formula	space group	method	ε(0)	experimental value
tetragonal caesium perrhenate	I41/a, tetragonal	PBE0	5	-
LaTa3O6	P63/mcm	hybrid DFT (HSE06)	13	-
Na4Hf3O9	P212121, orthorhombic	r2SCAN0	15	-
wurtzite beryllia	P63mc, hexagonal	DFT (r2SCAN)	7	static permittivity 6.4 (hexagonal)
Be4CuO5	C2, monoclinic	r2SCAN+U, with HSE06's ε∞	13	-
lutetium(III) oxide	Amm2, orthorhombic	PBE0	9	Lu2O3 (cubic, Ia-3): static permittivity 12.5 (bulk value)
WNbLiO6	P1, triclinic	r2SCANh	16	-
Na2PdC4	C2/m	hybrid DFT (HSE06)	8	-